{"compound": "monoclinic Ba(OH)₂", "space_group": "C2", "system": "compare: structure", "method": "DFT-LDA", "theoretical LDA band gap [eV]": 4.47}
{"compound": "rhombohedral ordered Zr₀.₅Ti₀.₅N", "space_group": "R3̄m", "system": "compare: mixture", "method": "DFT-LDA", "theoretical LDA band gap [eV]": 0.00}